{"compound": "Al2Pd4Ba3", "space_group": "#12", "method": "r²SCAN", "V_zz at the Al nucleus [×10²¹ V/m²]": 2.68, "quadrupole asymmetry parameter for aluminum": 0.16, "Al quadrupolar coupling magnitude [MHz]": 9.50, "position of the highest-frequency peak in the aluminum NQR spectrum [MHz]": 2.84}
{"compound": "Mn2Fe4GeSi", "space_group": "P-4m2", "method": "r²SCAN", "optical reflectivity R at 450 nm [%]": 50, "optical reflectivity R at 550 nm [%]": 52, "optical reflectivity R at 633 nm [%]": 53, "optical reflectivity R at 650 nm [%]": 53}
{"compound": "Ga2TaHf3", "space_group": "#42", "method": "r²SCAN", "nearest-neighbour spacing d(Ga–Ga) [Å]": 2.60, "minimum hafnium–gallium bond distance d_min [Å]": 2.79, "minimum tantalum–gallium bond distance d_min [Å]": 2.80}
{"compound": "GeNTe", "space_group": "#8", "method": "r2SCAN+rVV10", "B/G": 1.60, "compressional wave velocity [km s⁻¹]": 2.47, "transverse acoustic velocity [km s⁻¹]": 1.44, "mean sound velocity v_m [km s⁻¹]": 1.60, "T_Debye [K]": 154, "minimum lattice thermal conductivity κ_min [W m-1 K-1]": 0.31}
{"compound": "EuCrP2O8", "space_group": "#15", "method": "HSE06", "size of the largest magnetic moment inside any europium atomic sphere [Bohr magnetons]": 5.95, "size of the largest magnetic moment inside any chromium atomic sphere [Bohr magnetons]": 2.38}
{"compound": "Ag6Pd6Ba", "space_group": "#71", "method": "r²SCAN", "Im ε_inter at ħω = 0.5 eV": 61, "Im ε_inter at ħω = 0.75 eV": 54, "Im ε_inter at ħω = 1 eV": 33, "Im ε_inter at ħω = 1.25 eV": 21, "Im ε_inter at ħω = 1.5 eV": 17, "Im ε_inter at ħω = 2 eV": 13}
{"compound": "distrontium magnesium disilicate", "space_group": "#14", "method": "r²SCAN", "mean Bader charge on strontium atoms [e]": 1.66, "mean Bader charge on magnesium atoms [e]": 1.75, "mean Bader charge on silicon atoms [e]": 3.30, "mean Bader charge on oxygen atoms [e]": -1.67}
{"compound": "Ir3Co", "space_group": "#123", "method": "HSE06", "calculated E_gap [eV]": 0.00}
{"compound": "LaPdPtSi2", "space_group": "P4/nmm", "method": "r²SCAN", "occupation n_5d per Pt atom": 8.9, "Pt 5d-band center vs. E_F (occupied states) [eV]": -4.47, "occupation n_3p per Si atom": 2.8, "Si 3p-band center vs. E_F (occupied states) [eV]": -3.58}
{"compound": "C3H10CuO8", "space_group": "#2", "method": "r2SCAN+rVV10", "mean Bader charge on copper atoms [e]": 1.31, "mean Bader charge on hydrogen atoms [e]": 0.53, "mean Bader charge on carbon atoms [e]": 1.13, "mean Bader charge on oxygen atoms [e]": -1.25}
{"compound": "NaY2IrO6", "space_group": "P21/c", "method": "r²SCAN", "energy above the convex hull [meV per atom]": 38, "cohesive energy [eV/atom]": 5.86, "density [g/cm^3]": 6.67, "SOC-corrected formation energy [eV/atom]": -2.532}
{"compound": "Sr2AgGa4Ge3", "space_group": "P-4m2", "method": "r²SCAN", "wavelength of the dip in R(λ) [nm]": 400, "dip reflectivity R_dip [%]": 55}
{"compound": "LaCoNiP2", "space_group": "I-4m2", "method": "r²SCAN", "ρλ figure of merit along the worst transport axis [×10⁻¹⁶ Ω m²]": 16.3, "spin polarization of the current [%]": 23}
{"compound": "AuCsSe2", "space_group": "#127", "method": "r²SCAN", "bandgap (r2SCAN, SOC not included) [eV]": 1.06}
{"compound": "Ni6CoW", "space_group": "#69", "method": "r²SCAN", "volume [A^3/atom]": 11.1}
{"compound": "BaTiGe3O9", "space_group": "P-6c2", "method": "r²SCAN", "occupation n_5p per Ba atom": 5.9, "occupied Ba 5p band center relative to the valence band maximum [eV]": -10.32, "occupation n_3d per Ti atom": 1.9, "occupied Ti 3d band center relative to the valence band maximum [eV]": -2.95, "occupation n_4s per Ge atom": 0.5, "occupied Ge 4s band center relative to the valence band maximum [eV]": -7.15}
{"compound": "Zr4Mn3Rh", "space_group": "Pmmm", "method": "r²SCAN", "volume [A^3/atom]": 18.2}
{"compound": "AlZn6Cu2", "space_group": "#12", "method": "r²SCAN", "DOS at the Fermi level [per eV per atom]": 0.23}
{"compound": "MgAl5", "space_group": "P-6m2", "method": "r²SCAN", "CIELAB lightness": 97, "a* value": 0.00, "yellowness (b*)": 0.00, "C* (CIELAB color)": 0.00}
{"compound": "Ga3ZnY4", "space_group": "#123", "method": "r²SCAN", "DOS at the Fermi level [per eV per atom]": 0.47}
{"compound": "TaFeRuAl", "space_group": "F-43m", "method": "HSE06", "calculated E_gap [eV]": 1.18}
{"compound": "C17H12N2", "space_group": "#2", "method": "r2SCAN + SOC", "valence-band spin splitting [meV]": 0.00, "spin-splitting coefficient α_VB [eV Å]": 0.00, "SOC-induced conduction-band spin splitting [meV]": 0.00, "conduction-band spin-splitting coefficient α [eV Å]": 0.00}
{"compound": "C19H15ClN4O", "space_group": "Cc", "method": "r2SCAN+rVV10 shifted to the HSE06 gap", "threshold energy for direct absorption of 1 per micrometer [eV]": 3.58, "calculated E_onset − E_g [eV]": 0.00, "threshold energy for direct absorption of 10 per micrometer [eV]": 3.68, "direct optical absorption coefficient α at λ = 589 nm [per μm]": 0.00, "ideal PCE at 0.5 μm absorber thickness (direct transitions only) [%]": 0.9}
{"compound": "MnTiHf", "space_group": "#74", "method": "r²SCAN", "local magnetic moment on Hf [Bohr magnetons]": -0.62, "local magnetic moment on Ti [Bohr magnetons]": -0.76, "local magnetic moment on Mn [Bohr magnetons]": 3.13}
{"compound": "CeRb3P2S8", "space_group": "#4", "method": "r2SCAN+rVV10", "spontaneous magnetization [T]": 0.031}
{"compound": "InCuSc", "space_group": "#51", "method": "r²SCAN", "mean Bader charge on scandium atoms [e]": 1.51, "mean Bader charge on copper atoms [e]": -1.05, "mean Bader charge on indium atoms [e]": -0.47}
{"compound": "BaPd2Sb2", "space_group": "I4/mmm", "method": "r2SCAN+rVV10", "heat of formation [eV/atom]": -0.86}
{"compound": "LaMg4Ir", "space_group": "Pmma", "method": "r²SCAN", "CIELAB lightness": 80, "a* value": 5, "yellowness (b*)": 5, "C* (CIELAB color)": 7}
{"compound": "Ga2Ru3W", "space_group": "#123", "method": "r²SCAN", "heat of formation [eV/atom]": -0.26}
{"compound": "PaNiCa2O6", "space_group": "#12", "method": "r2SCAN+U shifted to the HSE06 gap", "long-wavelength refractive index": 2.19, "ε_inf": 4.78, "real refractive index (589 nm)": 2.33, "optical birefringence (λ → ∞)": 0.191, "birefringence Δn at 589 nm": 0.289, "threshold energy for direct absorption of 1 per micrometer [eV]": 2.51}
{"compound": "FePd2", "space_group": "I4/mmm", "method": "r²SCAN", "CIELAB lightness": 84, "a* value": 1, "yellowness (b*)": 4, "C* (CIELAB color)": 4}
{"compound": "C16H14", "space_group": "C2/c", "method": "r2SCAN+rVV10", "m_e* [m0]": 1.10}